{"formula": "UY2K2Te6", "sg": "C2/m, no. 12", "xc": "r²SCAN+rVV10", "calculated Eg (direct) [eV]": 0.80}
{"formula": "OsUCd2O8", "sg": "Cmmm, no. 65", "xc": "DFT-r2SCAN", "osmium electric field gradient (Vzz) [×10²¹ V/m²]": 6.74, "asymmetry parameter of the electric field gradient at Os": 0.51, "magnitude of CQ(Os) [MHz]": 140, "Os NQR frequency ν_NQR (highest line) [MHz]": 73.1}
{"formula": "Tl2Ni(SeO3)2", "sg": "C2/m", "xc": "DFT-HSE06", "calculated Eg (direct) [eV]": 2.69, "calculated band gap in the presence of spin-orbit coupling [eV]": 2.67}
{"formula": "non-crystalline GaInTe (atomic ratio Ga:In:Te = 17:6:77)", "xc": "DFT-r2SCAN", "static dielectric constant": 28.923}
{"formula": "Si0.90625Sn0.09375–Si0.0625Ge0.9375 heterointerface on Ge(001)", "xc": "HSE06 + spin-orbit coupling", "remark": "the electron barrier from the first layer into the second missed its lab check", "valence band offset of the first layer with respect to the second layer [eV]": -0.442, "calculated energy gap of the first layer [eV]": 0.662}
{"formula": "shandite-type In2Co3S2", "xc": "r²SCAN + spin-orbit coupling", "Co orbital moment for magnetization along [1 −1 −4] [Bohr magnetons]": 0.054}
{"formula": "TcAg2Br4F2", "sg": "P-1, no. 2", "xc": "r²SCAN+rVV10", "magnetic moment per atom [μ_B/atom]": 0.00}
{"formula": "Ga2Cu2Sr", "sg": "P4/nmm, no. 129", "xc": "DFT-r2SCAN", "C12 [GPa]": 20.7, "C44 [GPa]": 19.0}
{"formula": "MnCr3", "sg": "P4/mmm, no. 123", "xc": "DFT-r2SCAN", "remark": "may be wrong, to judge by measurements", "spin wave stiffness parameter Dsw [meV Å²]": 9090, "exchange stiffness parameter [pJ/m]": 57}
{"formula": "Ba2Sr2Mg3", "sg": "R-3m", "xc": "DFT-r2SCAN", "magnetic moment per atom [μ_B/atom]": 0.00}
{"formula": "a-Al0.7Ta0.3O1.8 on a 4H-SiC substrate", "xc": "DFT-r2SCAN", "remark": "a learned potential made the glass", "gate dielectric density [g/cm3]": 4.653, "ε∞ of the gate dielectric": 3.093}
{"formula": "tetradymite (Bi2Te2S)", "sg": "R-3m", "case": "holes", "xc": "HSE06 + spin-orbit coupling", "600 K Seebeck coefficient when doped to 1e+18 carriers per cubic centimeter [uV/K]": -19}
{"formula": "scheelite VLuO4", "case": "vanadium self-interstitial", "xc": "r²SCAN with HSE06 band edges", "(1-/0) thermodynamic transition level below the conduction band edge [eV]": 0.46}
{"formula": "K5AuAs2", "sg": "P63/mmc", "case": "electrons", "xc": "r²SCAN + spin-orbit coupling", "remark": "The undoped crystal's own electrons and holes change the coefficient by 10 μV/K or more up to 10¹⁸ per cm³ at 900 K, and the second set's often at heavier doping and lower temperature too. Those values hang on the gap, and on giving electrons and holes the same relaxation time. r2SCAN usually makes a gap too narrow. HSE06 gives these bands a gap of 1.00 eV", "300 K Seebeck coefficient when doped to 1e+20 carriers per cubic centimeter [uV/K]": -44}
{"formula": "MnRu2Si", "sg": "P4/mmm, no. 123", "xc": "r²SCAN + spin-orbit coupling", "Ru orbital moment for magnetization along the a axis [Bohr magnetons]": 0.014, "Mn orbital moment for magnetization along the a axis [Bohr magnetons]": 0.027}
{"formula": "Mg4NiRh5", "sg": "P4/mmm", "xc": "r²SCAN + spin-orbit coupling", "magnetocrystalline anisotropy coefficient [MJ/m³]": 0.44, "magnetic anisotropy energy (MAE) [meV per magnetic atom]": 0.13}
{"formula": "Ca8P2N3", "sg": "C2/m, no. 12", "xc": "DFT-r2SCAN", "convex hull distance ΔE_hull [meV atom⁻¹]": 104, "E_coh per atom [eV/atom]": 3.97}
{"formula": "SiGe(110) deposited on cubic ZnS(110)", "xc": "r²SCAN+rVV10", "interfacial dipole shift [eV]": 0.34}
{"formula": "Pt2Y3Ge3", "sg": "Cmcm, no. 63", "xc": "DFT-r2SCAN", "platinum electric field gradient (Vzz) [×10²¹ V/m²]": 21.2, "asymmetry parameter of the electric field gradient at Pt": 0.32}
{"formula": "Hf2CN4", "sg": "P-3m1, no. 164", "case": "Hf-site Ni", "xc": "r²SCAN with HSE06 band edges", "(1+/2+) thermodynamic transition level above the valence band edge [eV]": 0.25, "(0/1+) thermodynamic transition level above the valence band edge [eV]": 0.42}
{"formula": "trigonal BaSi2", "sg": "P-3m1", "case": "holes", "xc": "HSE06 + spin-orbit coupling", "peak relaxation-time-normalized power factor at 300 K [×10¹⁰ W/(m K² s)]": 0.0016}
{"formula": "Au2Ag3Cu4", "sg": "C2/m, no. 12", "xc": "DFT-r2SCAN", "gold electric field gradient (Vzz) [×10²¹ V/m²]": 2.87, "asymmetry parameter of the electric field gradient at Au": 0.51, "magnitude of CQ(Au) [MHz]": 37.9, "Au NQR frequency ν_NQR (highest line) [MHz]": 19.8}
{"formula": "FeTa4Si", "sg": "P4/mcc, no. 124", "xc": "r²SCAN + spin-orbit coupling", "magnetocrystalline anisotropy coefficient [MJ/m³]": -5.41, "magnetic anisotropy energy (MAE) [meV per magnetic atom]": -3.2}
{"formula": "Fe7Ir", "sg": "I4/mmm", "xc": "r²SCAN + spin-orbit coupling", "orbital moment of Ir for c-axis magnetisation [Bohr magnetons]": 0.075, "Ir orbital moment for magnetization along the a axis [Bohr magnetons]": 0.069}